Calculated properties

- SiO₂(101) (α-cristobalite, 4.9 single silanols/nm²), band of the antisymmetric deformation of CH3 bonded to Al (4 modes per cell) at the reacting site after the step Hf-O-H* + AlMe3 → Hf-O-AlMe2* + CH4 (earlier: HfCl4 binds at O-H and loses Cl as HCl, then H2O replaces the grafted group's Cl with OH, releasing HCl (three times)), simulation cell of 1.6 nm²: r2SCAN+rVV10 (remark: such values missed their lab check in r2SCAN+rVV10; the product may have lower forms) harmonic frequency ω of the band's lowest-frequency mode 1434 cm^-1, maximum harmonic wavenumber among the band's modes 1446 cm^-1